Calculated properties

- amorphous Hf2Si2O5N2, reaction Si-O + NH3 → Si-NH2 + H-O of one molecule with one Si-O bond, at one 1.61 Å bond picked for a low transition state, with the attacked Si bonded to 3 O and 1 N, and the leaving O to 1 Si and 1 Hf at an angle of 166° to the bond: rev-vdW-DF2 on r2SCAN+rVV10 geometries (remark: not checked against measurements; a learned potential made the glass; other bonds change too; the search is unsure in glasses with a metal) energy of the pre-reaction complex relative to the gas-phase molecule and the bare glass -0.45 eV
- clean Mo(110), C atom (bonded to H, 2 C and Mo; one of 4 alike) of intact adsorbed Mo(C6H6)2, θ = 0.89 nm⁻²: RPBE ΔSCF on r2SCAN+rVV10 geometries (remark: its lab check passed, but had no case like this; partly dissociated, with a bond stretched by over 18%) binding energy of the C 1s photoemission line (zero at the Fermi level, calibrated using one measured line) 284.02 eV
- gallium nitride, Au interstitial (Au_i), charge 0, spin 1/2, about C1 symmetry, nucleus: Ga with 4 N at 1.93 to 1.95 Å, 4.92 Å from the atom with the most spin: HSE06 (remark: the isotropic part lacks core polarization) ⁶⁹Ga isotropic hyperfine coupling 88.6 MHz, Ga-69 dipolar hyperfine constant A_dip (A∥ = A_iso + 2A_dip) 4.13 MHz
- initially bare rutile-phase SnO2(110) with O replaced by Br (2 Br per O) at an areal density of 1.6 O nm⁻², cell area 1.29 nm²: r2SCAN+rVV10 (remark: sensitive to the slab's thickness) mean Bader charge before modification of surface Sn bonded to 1 Br of the added atoms 2.55 e, q_Sn from Bader analysis, averaged over surface Sn with 1 bonded added Br, after modification 2.47 e, initial mean bond distance to back-bonded O neighbors, intact bonds, for surface Sn that takes up 1 added Br 2.081 Å, mean bond distance from surface Sn carrying 1 added Br to its back-bonded O neighbours, intact bonds, after modification 2.074 Å
- W-on-Ga substitutional defect near the amorphous Al2O3/amorphous InGaZnO4 heterointerface, within a-InGaZnO4, 0.6 Å beyond interface 2, first shell of 5 O: HSE06 (remark: one site in one model; one charge is only metastable; the glass itself may hold the carrier; not converged with the cell's size; an unsure charge correction) (+2/0) charge transition level above the VBM of amorphous Al2O3 3.17 eV, CTL (+2/0) depth below the a-Al2O3 CBM 2.27 eV
- monoclinic hafnium oxide (No. 14), Sc-Ta pair (ScHf–TaHf), charge +1, spin 1/2, about C1 symmetry, nucleus: Sc with 7 O at 2.05 to 2.31 Å, part of the defect, 2.19 Å from the atom with the most spin: r2SCAN on HSE06 geometries (remark: transition-metal guests' couplings missed their lab check) a_iso(⁴⁵Sc) -13.8 MHz, anisotropic hyperfine constant b of ⁴⁵Sc (A∥ = a + 2b) -0.31 MHz
- Ru(0001) surface with a monolayer of hydrogen adsorbed at fcc hollow sites, Hf atom (in C16H41HfN4, which has no bond to the surface; bonded to 4 N) of reacted Hf(NEt2)4 (turned into C16H41HfN4 (with H from the slab, with no bond to the surface)), θ = 0.63 nm⁻²: RPBE ΔSCF on r2SCAN+rVV10 geometries (remark: its lab check passed, but had no case like this; its calibration, in a metal, may not carry over; other products may be lower; a charge-transfer final state, so the main line may lie higher; less sure for a transition metal in a compound) binding energy of the Hf 4f7/2 photoemission line (zero at the Fermi level, calibrated using one measured line) 15.92 eV
- wurtzite ZnO with silicon substituted on 4.17% of cation sites and a compensating cation-vacancy concentration of 4.17% of cation sites, stress-free, one Zn44Si2O48 SQS, homogeneous ferroelectric reversal along the path through the layered-hexagonal nonpolar reference: r2SCAN+rVV10 mean distance moved by the anions relative to the cations 1.247 Å, effective charge of an anion over its travel -1.99 e
- aluminum nitride, substitutional Cr on the Al site (CrAl), net spin moment: 1 μB for charge +2, 2 μB for charge +1: HSE06 charge-state transition level (+2/+1) referenced to the VBM 0.14 eV, charge-state transition level (+2/+1) under the CBM 5.45 eV
- β-Si3N4(0001) with respective NH2 and NH surface densities of 6.0 and 6.0 nm⁻², reaction N-Ti(NMe2)3* + N2H4 → N-Ti(NMe2)2(NHNH2)* + HNMe2 (co-reactant's ligand exchange; following N-H* + Ti(NMe2)4 → N-Ti(NMe2)3* + HNMe2; the grafted Ti is bonded to one NH of the surface), simulation cell of area 1.50 nm²: transition-state theory on HSE06-D3(BJ)//r2SCAN+rVV10 (remark: r2SCAN+rVV10 missed its lab check on barriers) common logarithm of the reaction rate in s⁻¹ per open site under 1 Torr of reactant gas at 100 °C -2.7, common logarithm of the reaction rate in s⁻¹ per open site under 1 Torr of reactant gas at 200 °C -1.8, common logarithm of the reaction rate in s⁻¹ per open site under 1 Torr of reactant gas at 300 °C -1.1, common logarithm of the reaction rate in s⁻¹ per open site under 1 Torr of reactant gas at 400 °C -0.6, log10 of the rate constant (s⁻¹) for reaction from the adsorbed state at 100 °C 1.9, log10 of the rate constant (s⁻¹) for reaction from the adsorbed state at 200 °C 4.3
- palladium monosilicide (No. 62), freestanding [010]-oriented nanowire, 0.87 nm in diameter,, longitudinal transport at 300 K, one 14-atom Pd7Si7 unit per period: r2SCAN (remark: not checked against measurements) ballistic Landauer conductance at μ − E_F = -0.2 eV 4.02 G₀, ballistic Landauer conductance at μ − E_F = -0.1 eV 2.58 G₀, ballistic Landauer conductance at μ − E_F = +0.1 eV 4.80 G₀, ballistic Landauer conductance at μ − E_F = +0.2 eV 4.57 G₀
- 6-cation-layer (100) free-standing slab of ZnO in the body-centred tetragonal (P42/mnm) phase, indexed with a = 5.5 Å, b = 5.5 Å, c = 3.3 Å, (2×1) slab, each surface with 2 adsorbed HF per 36 Å²: LDA on r2SCAN+rVV10 geometries (remark: not checked against measurements; sensitive to the arrangement of H) abs. face-to-face vacuum-level offset 0.00 eV